First-principles data

Si$_{3}$Ge$_{2}$Sn in I$\bar{4}$m2, uniaxially strained by -3.6% along [001], zero transverse strain by DFT (r2SCAN) -> lowest optical phonon at the zone centre (negative if imaginary) 62.56 cm⁻¹
BaMg2Cu2 in I4/mmm by PET-MAD-S 1.6 (machine-learned potential) -> lowest optical phonon at the zone centre (negative if imaginary) 90.74 cm⁻¹
Ti2Co2Al in Immm by DFT (r2SCAN) -> lowest optical phonon at the zone centre (negative if imaginary) 109.0 cm⁻¹
zinc-blende BP in F-43m, +4.5% shear strain between [110] and [001] by GFN1-xTB (tight binding) -> lowest optical phonon at the zone centre (negative if imaginary) 760.3 cm⁻¹
PdPt in C2/m by EAM (force field) -> lowest optical phonon at the zone centre (negative if imaginary) 78.91 cm⁻¹
MgTa3B8 in P6/mmm by PET-OMat-S (machine-learned potential) -> lowest optical phonon at the zone centre (negative if imaginary) 78.22 cm⁻¹
Cs$_{2}$BiOF$_{5}$ in I4mm by r2SCAN+D3(BJ)-ATM -> lowest optical phonon at the zone centre (negative if imaginary) 48.90 cm⁻¹, mean electronic relative permittivity 2.255, long-wavelength refractive index (mean over directions) 1.502, birefringence (extraordinary less ordinary index) 0.034
PNSe in I2$_{1}$2$_{1}$2$_{1}$ by DFT (LDA) -> lowest optical phonon at the zone centre (negative if imaginary) 52.64 cm⁻¹, mean electronic relative permittivity 6.216, long-wavelength refractive index (mean over directions) 2.493
SiSn in Amm2 by PET-OMat-S (machine-learned potential) -> lowest optical phonon at the zone centre (negative if imaginary) 26.48 cm⁻¹
Mg$_{3}$Nb$_{2}$O$_{8}$ in C2/m, uniaxial strain ∥ [001]: -3% by MACE-MPA-0 (machine-learned potential) -> lowest optical phonon at the zone centre (negative if imaginary) 112.7 cm⁻¹
ruthenium tetroxide in I$\bar{4}$2m by vdW-DF-C09 -> lowest optical phonon at the zone centre (negative if imaginary) 116.4 cm⁻¹
Ti$_{2}$SSe$_{2}$Te in P3m1 by r2SCAN+rVV10 -> lowest optical phonon at the zone centre (negative if imaginary) 23.06 cm⁻¹
TiHg in Pmma by DFT (r2SCAN) -> lowest optical phonon at the zone centre (negative if imaginary) 64.33 cm⁻¹
SrPbSb$_{2}$O$_{4}$Cl$_{2}$ in Amm2 by DFT (LDA) -> lowest optical phonon at the zone centre (negative if imaginary) 83.02 cm⁻¹
Ga$_{2}$Al$_{4}$N$_{3}$As$_{3}$ in Pmm2 by PET-OMAD-S (machine-learned potential) -> lowest optical phonon at the zone centre (negative if imaginary) 60.65 cm⁻¹
TaNi$_{2}$Al in P4/mmm by DFT (PBEsol) -> lowest optical phonon at the zone centre (negative if imaginary) 143.2 cm⁻¹